Computed values

With LAK with a full core hole on r2SCAN geometries, we obtain for a random O atom in a-InGaZnO$_4$ obtained at a quenching rate of 270 K ps⁻¹ (without defects) (remark: such values missed their lab check; a learned potential made the glass) a ⟨E$_{onset}$⟩ of the O K edge (mean of 5 sites coordinated to 1 In + 1 Ga + 1 Zn, σ$_{abs}$ = 0.25 Mb, broadening 1 eV, aligned to exp. ZnO peak) of 531.94 eV, a ⟨E$_{onset}$⟩ of the O K edge (mean of 3 sites coordinated to 1 In + 1 Ga + 2 Zn, σ$_{abs}$ = 0.25 Mb, broadening 1 eV, aligned to exp. ZnO peak) of 532.19 eV, a mean O K-edge onset energy of the 3 sites coordinated by 1 In and 2 Zn (at a cross section of 0.25 Mb, 1 eV broadening, aligned to the experimental ZnO peak) of 531.29 eV, a mean O K-edge onset energy of the 3 sites coordinated by 1 In and 3 Zn (at a cross section of 0.25 Mb, 1 eV broadening, aligned to the experimental ZnO peak) of 531.86 eV, an O K-edge NEXAFS centroid position (528 to 548 eV, broadened by 1 eV, energy axis calibrated on the experimental ZnO peak, mean of 32 absorbing sites) of 538.42 eV and a min E$_{centroid}$ across 32 sites for O K-edge XAS (528–548 eV, 1 eV broadening, calibrated on the measured ZnO peak) of 537.90 eV.